Formula  Space group  System  Functional  Maximum first-shell bond length around carbon [Å]  ΔV/V0 [%]
C₄H₅N₃O₂  P1  at p = 4 GPa  HSE06+D3  1.397  -15.60
chrysene (C₁₈H₁₂)  -  at p = 1.5 GPa  HSE06+D3  1.440  -9.092